DFT (PBEsol) run on B20 NiSi (space group #198) finished: unit cell dimension a = 4.469 Å, crystallographic density Dx = 6.457 g/cm³, mean distance to the closest neighbouring atom = 2.342 Å [experiment: NiSi (B31 (MnP type), Pnma): density = 5.86 g/cm³]
DFT-LDA run on Ge₃Si₂C (space group #44), uniaxial strain ∥ [001]: +3% finished: unit cell dimension a = 3.614 Å, b-axis lattice constant = 10.82 Å, cell length c = 5.314 Å, crystallographic density Dx = 4.572 g/cm³, mean distance to the closest neighbouring atom = 2.078 Å, distance from carbon to the closest atom in its first coordination shell = 1.882 Å
DFT (PBEsol) run on PdNi₅Al₆ (space group #12), (010)-plane biaxial strain: -1.5% finished: unit cell dimension a = 8.090 Å, b-axis lattice constant = 5.911 Å, cell length c = 6.374 Å, crystallographic density Dx = 6.445 g/cm³, mean distance to the closest neighbouring atom = 2.474 Å, distance from nickel to the closest atom in its first coordination shell = 2.461 Å
DFT (PBE) run on CeAgCuGe2 (space group I-4m2), -1% biaxial strain in the (001) plane finished: unit cell dimension a = 4.203 Å, cell length c = 10.80 Å, crystallographic density Dx = 7.949 g/cm³, mean distance to the closest neighbouring atom = 2.658 Å, distance from germanium to the closest atom in its first coordination shell = 2.475 Å, distance from Ge to its farthest first-shell neighbor = 2.561 Å
DFT (PBEsol) run on InGaZnO₄ (space group #160), (0001)-plane biaxial strain: -2% finished: unit cell dimension a = 3.251 Å, cell length c = 26.29 Å, crystallographic density Dx = 6.497 g/cm³, mean distance to the closest neighbouring atom = 1.974 Å, distance from zinc to the closest atom in its first coordination shell = 1.964 Å, distance from Zn to its farthest first-shell neighbor = 1.978 Å [experiment: InGaZnO4 (amorphous): density = 5.9 g/cm³ (film, X-ray reflectivity)]
rev-vdW-DF2 run on PtMoSe₄ (space group #164) finished: unit cell dimension a = 3.573 Å, cell length c = 11.45 Å, crystallographic density Dx = 7.962 g/cm³, mean distance to the closest neighbouring atom = 2.546 Å
DFT (PBE) run on Cs₃Rb₃O₂Br₂ (space group #69), (001)-plane biaxial strain: +3% finished: unit cell dimension a = 11.50 Å, b-axis lattice constant = 11.83 Å, cell length c = 11.65 Å, crystallographic density Dx = 3.550 g/cm³, mean distance to the closest neighbouring atom = 3.143 Å, distance from bromine to the closest atom in its first coordination shell = 4.092 Å
DFT (PBE) run on Ho₂Re₄Ni₅ (space group #72) finished: unit cell dimension a = 8.185 Å, b-axis lattice constant = 16.82 Å, cell length c = 4.824 Å
DFT (PBEsol) run on scheelite SrWO₄ (space group #88), P = 2.5 GPa finished: unit cell dimension a = 5.358 Å, cell length c = 11.67 Å, crystallographic density Dx = 6.651 g/cm³, mean distance to the closest neighbouring atom = 1.907 Å, distance from oxygen to the closest atom in its first coordination shell = 1.784 Å, distance from O to its farthest first-shell neighbor = 1.784 Å [experiment: SrWO4 (scheelite, I41/a) at ambient pressure: density = 6.354 g/cm³; SrWO4 (tetragonal, I41/a) at ambient pressure: a = 5.4, c = 11.9 Å]
DFT (PBE) run on La₅Ni₃In₂ (space group #199) finished: unit cell dimension a = 10.11 Å
DFT (r2SCAN) run on PbCd₂SeTe₂ (space group #44), P = 6 GPa finished: unit cell dimension a = 4.290 Å, b-axis lattice constant = 4.585 Å, cell length c = 19.84 Å, crystallographic density Dx = 6.521 g/cm³, mean distance to the closest neighbouring atom = 2.702 Å, distance from selenium to the closest atom in its first coordination shell = 2.590 Å
DFT (PBE) run on GaAlNAs (space group P3m1), -0.75% uniaxial strain along [0001] finished: unit cell dimension a = 3.565 Å, cell length c = 6.003 Å, crystallographic density Dx = 4.665 g/cm³, mean distance to the closest neighbouring atom = 2.104 Å, distance from arsenic to the closest atom in its first coordination shell = 2.344 Å, distance from As to its farthest first-shell neighbor = 2.489 Å